Computed values

Compound  System  Method  Remark  Result
substitutional P at a lattice site 2.3 Å below the stepped Ru(10-15) surface  -  rev-vdW-DF2  this method missed its lab check on pure metals  reaction energy of P-for-Ru substitution by PH3 gas, with 3/2 H2(g) and solid Ru as by-products -0.39 eV; segregation energy E_seg with respect to the same type of site at a depth of 3.9 Å (negative if this site is favoured) -0.59 eV
K on W's site in amorphous W2N  mean over sites  r2SCAN  not checked against measurements; a learned potential made the glass; the glass settled further at some sites  substitutional formation energy referenced to bulk K and bulk W 5.18 eV
substitutional O at a lattice site 4.5 Å below the stepped Rh(211) surface  optimized geometry has O off its nominal site  BEEF-vdW on rescaled rev-vdW-DF2 geometries  the same calculation in rev-vdW-DF2 missed its lab check on pure metals  substitutional formation energy E_f (μ_O from gaseous H2O minus H2, μ_Rh from bulk solid Rh) 3.61 eV
substitutional B at the Ti site 1.8 Å below the Si-terminated C54-TiSi2(111) surface  a < b < c setting, B relaxes off-site  rev-vdW-DF2  this method missed its lab check on pure metals; the clean surface is partly reconstructed; a host atom moved far off its site; metastable, as the impurity lies lower away from the site  reaction energy of B-for-Ti substitution by BH3 gas, with 3/2 H2(g) and solid Ti as by-products 2.92 eV
Si-for-Ta substitution in amorphous Ta50N32O18  site average  PBEsol on r2SCAN geometries  not checked against measurements; a learned potential made the glass  substitutional formation energy referenced to bulk Si and bulk Ta 1.29 eV
Ag in place of one Al atom in the top plane of the Al-terminated γ-TiAl(110) surface  indices of the four-atom cell  r2SCAN+rVV10 on rescaled rev-vdW-DF2 geometries  the same calculation in rev-vdW-DF2 missed its lab check on pure metals; the slab may have a lower magnetic state  Ag_Al defect formation energy with chemical potentials from solid Ag and solid Al 0.57 eV; segregation energy E_seg with respect to the same type of site at a depth of 5.5 Å (negative if this site is favoured) -0.52 eV
Rh-for-Hf substitution in amorphous Hf41Si11N48  site average  PBEsol on r2SCAN geometries  not checked against measurements; a learned potential made the glass  substitutional formation energy referenced to bulk Rh and bulk Hf 2.64 eV
single Zn-for-Ni substitution 4.2 Å under the mixed Al–Ni termination of NiAl(110)  -  RPBE on rescaled rev-vdW-DF2 geometries  the same calculation in rev-vdW-DF2 missed its lab check on pure metals  substitution energy of Zn for Ni relative to solid Zn and ferromagnetic bulk Ni 1.49 eV
single arsenic atom substituted into the copper lattice 5.4 Å beneath the (100) face  -  r2SCAN+rVV10 on rescaled rev-vdW-DF2 geometries  the same calculation in rev-vdW-DF2 missed its lab check on pure metals  reaction energy of As-for-Cu substitution by AsH3 gas, with 3/2 H2(g) and solid Cu as by-products -0.43 eV
substitutional Sb at the W site 3.1 Å below the Si-terminated (112) surface of tetragonal WSi2  -  rev-vdW-DF2  this method missed its lab check on pure metals; metastable, as a structure with a displaced host atom lies over 1 eV lower  reaction energy of Sb-for-W substitution by SbH3 gas, with 3/2 H2(g) and solid W as by-products 2.54 eV; segregation energy E_seg with respect to the same type of site at a depth of 5.1 Å (negative if this site is favoured) -1.03 eV
Ni/Si-terminated NiSi(010) slab with C substituted for one of its top-layer Si atoms  axis convention b < a < c  BEEF-vdW on rescaled rev-vdW-DF2 geometries  the same calculation in rev-vdW-DF2 missed its lab check on pure metals  substitution energy of C for Si (C referenced to gas-phase CH4 minus 2 H2, Si to solid Si) 3.50 eV; segregation energy E_seg with respect to the same type of site at a depth of 5.0 Å (negative if this site is favoured) -0.77 eV
Cu substituting for one W atom in the first layer of the W(100) surface  -  RPBE on rescaled rev-vdW-DF2 geometries  the same calculation in rev-vdW-DF2 missed its lab check on pure metals; a whole plane shifted sideways, so it may depend on the slab's size  Cu_W defect formation energy with chemical potentials from solid Cu and solid W -0.50 eV; segregation energy E_seg with respect to the same type of site at a depth of 4.6 Å (negative if this site is favoured) -2.13 eV